Formula  System  Theory  Remark  Result
hydroxylated m-HfO2(-111) (2.3 terminal OH/nm², 2.3 bridging OH/nm²)  reaction O-H* + Ru(tmm)(CO)3 → O-Ru(CO)3(tmm·H)* (Ru(tmm)(CO)3 = tricarbonyl(trimethylenemethane)ruthenium), supercell area 1.31 nm², p_gas = 10 Pa  transition-state theory on ωB97M-V//r²SCAN+rVV10  r2SCAN+rVV10 missed its lab check on sticking probabilities; a lower path may exist; includes a surface proton's move; the adsorbed and transition states count from slightly different forms of the surface; the product can fall back, so it assumes a further step that takes 1 s; the reference surface relaxed to a lower form; the surface rearranged as it relaxed; with estimated vibrations  lg(r_net / s⁻¹) per site, competing pathways excluded, T = 150 °C -10.6; lg(r_net / s⁻¹) per site, competing pathways excluded, T = 250 °C -10.8; lg(r_net / s⁻¹) per site, competing pathways excluded, T = 350 °C -11.4; lg(r_net / s⁻¹) per site, competing pathways excluded, T = 450 °C -11.9
amorphous SiO2 surface with an OH density of 4.1 nm⁻²  reaction C8H18O3P* + H2O → OctPO3H2 + OH* at a full inhibitor layer of octylphosphonic acid (bound by OctPO3H2 + OH* → PC8H18O3* + H2O; 4.1 per nm²), supercell area 1.45 nm², p_gas = 10 Pa  transition-state theory on optB88-vdW//r²SCAN+rVV10  r2SCAN+rVV10 missed its lab check on layers' densities and losses; a higher saddle may lie on the way; no saddle was found; one patch of a glass that a learned potential made; the reference surface relaxed to a lower form; the slab has a lower form  log10 of the reactive sticking coefficient at 250 °C -7.2
Ru(0001)-(2×2)-O (0.25 ML, hcp sites)  inhibitor layer of butanethiol (bound by BuSH → C4H9S* + ½ H2), 1.76 nm² supercell  r²SCAN+rVV10  this method missed its lab check on layers' densities and losses  saturation uptake per unit area, until sites run out or further molecules gain over 1.6 eV less than the first 5.7 molecules per nm²
bare W(110)  reaction CHO2* + H2O → HCOOH + OH* at a full inhibitor layer of HCOOH (bound by HCOOH → CHO2* + ½ H2; 7.4 per nm²), 1.48 nm² cell, gas at 10 Pa  transition-state theory on optB88-vdW//r²SCAN+rVV10  r2SCAN+rVV10 missed its lab check on layers' densities and losses  Arrhenius activation energy of the reaction from the adsorbed state at 250 °C 0.68 eV; log10 of the first-order rate constant for reaction of the adsorbed species, in s⁻¹, at 250 °C 5.9; log10 of the rate constant of the reverse reaction in s⁻¹ at 250 °C 11.7; Arrhenius activation energy for desorption of the gaseous product at 250 °C 1.13 eV; log10 k_des (k_des in s⁻¹) for the gaseous product at 250 °C 7.2; log10 of the reactive sticking coefficient at 250 °C -9.7
clean (100)-oriented TiN surface  reaction MoCl5 → MoCl4* + Cl* at a full inhibitor layer of 1,3-diisopropylimidazol-2-ylidene (bound by IiPr → C9H15N2* + ½ H2; 1.7 per nm²), 1.78 nm² supercell  optB88-vdW//r²SCAN+rVV10  not checked against measurements; its electronic state is in doubt  reaction energy to the adsorbed products, relative to the separated reactants -3.02 eV
bare Cu(111) surface  reaction HfCp2Me2 → Hf(C5H5)2Me* + Me* (HfCp2Me2 = bis(cyclopentadienyl)dimethylhafnium) at a full inhibitor layer of pyridine (bound by pyridine → C5H4N* + ½ H2; 4.7 per nm²), less one molecule per cell,, 1.48 nm² supercell  rev-vdW-DF2//r²SCAN+rVV10  not checked against measurements  reaction energy to the adsorbed products, relative to the separated reactants 0.42 eV
wurtzite CoO(0001) with 5.7 bridging OH per nm² (a model of cobalt's native oxide)  reaction C4H9S* + H2 → BuSH + H* at a full inhibitor layer of butanethiol (bound by BuSH + OH* → C4H9S* + H2O; 5.7 per nm²), 1.40 nm² cell, gas at 10 Pa  transition-state theory on rev-vdW-DF2//r²SCAN+rVV10  r2SCAN+rVV10 missed its lab check on layers' densities and losses; a higher saddle may lie on the way; an unconfirmed saddle; the reference surface relaxed to a lower form; the surface rearranged as it relaxed; this method nearly closes the oxide's gap  lg(r_net / s⁻¹) per site, competing pathways excluded, T = 150 °C -10.3; lg(r_net / s⁻¹) per site, competing pathways excluded, T = 250 °C -7.9; lg(r_net / s⁻¹) per site, competing pathways excluded, T = 350 °C -6.2; lg(r_net / s⁻¹) per site, competing pathways excluded, T = 450 °C -5.0
amorphous Al2O3 with 7.2 OH per nm²  reaction O-H* + MoO2(acac)2 → O-MoO2(acac)* + Hacac (MoO2(acac)2 = bis(acetylacetonato)dioxomolybdenum) at a full inhibitor layer of bis(dimethylamino)dimethylsilane (bound by SiMe2(NMe2)2 + H* → SiC4H12N* + C2H7N; 1.8 per nm²), 1.11 nm² cell  HSE06-D3(BJ)//r²SCAN+rVV10  not checked against measurements; a higher saddle may lie on the way; an unconfirmed saddle; crowded by its periodic images; one patch of a glass that a learned potential made; the slab has a lower form  activation energy from the adsorbed state 0.87 eV
wurtzite ZnO(0001) surface hydroxylated with 5.6 OH/nm² at bridging sites  reaction Ru(tmm)(CO)3 → RuC7H6O3* (in which the surface's O-H bond parts; Ru(tmm)(CO)3 = tricarbonyl(trimethylenemethane)ruthenium) at a full inhibitor layer of (dimethylamino)trimethylsilane (bound by SiMe3(NMe2) + H* → SiC3H9* + C2H7N; 2.8 per nm²), less one molecule per cell,, 1.44 nm² supercell  HSE06-D3(BJ)//r²SCAN+rVV10  not checked against measurements; other bonds change too; the polar slab has an unscreened field  reaction energy to the adsorbed products, relative to the separated reactants -1.21 eV
(110)-oriented Mo with a (2×1) superstructure of O in threefold hollows (one O per two surface Mo atoms)  MoCl5 adsorbed on a full inhibitor layer of (dimethylamino)trimethylsilane (bound by SiMe3(NMe2) → SiC3H9* + C2H6N*; 1.1 per nm²), less one molecule per cell,, 1.82 nm² supercell  optB88-vdW//r²SCAN+rVV10  not checked against measurements  molecular E_ads, negative for exothermic adsorption -2.43 eV